Simulation summary

| formula | space group | case | theory | remark | result |
|---|---|---|---|---|---|
| C2H4O2SSe | #7 | at 6 GPa | rVV10 | - | effective mass of electrons 0.79 m_0 |
| NbHf3O8 | #65 | +1% uniaxial strain along [001] | r2SCAN meta-GGA | - | maximum distance from Nb to its first-shell neighbors 2.176 Å; mean transverse normal strain -0.369 % |
| ScBa2N4 | #139 | on the lattice of Ba2ScO4 | r2SCAN meta-GGA | - | average nearest-neighbour interatomic distance 2.251 Å; average distance from the N site to its first coordination shell 2.088 Å |
| AgLuOSe | #129 | - | SevenNet-l3i5 (machine-learned potential) | - | volume 18.0 Å³ per atom |
| copper(I) dicyanamide | #63 | - | HSE06+D3 | doubtful | hole eff. mass (directional harmonic avg.) 1.011 m_0 |
| Pb3Mg2Se5 | R-3m | +1% biaxial strain in the (11-20) plane | MACE-MPA-0 (machine-learned potential) | - | volume 26.6 Å³ per atom |
| CrMgH6 | #148 | - | DFT (PBEsol) | - | D(E) averaged from about 0.2 eV below to about 0.2 eV above E_F 0.112 states/eV per atom; spin polarisation near the Fermi level -20.95 %; largest local magnetic moment (spin contribution) 2.196 μB |
| MnMoAs | #215 | -0.75% uniaxial strain along [110] | DFT (PBEsol) | - | volume 15.0 Å³ per atom |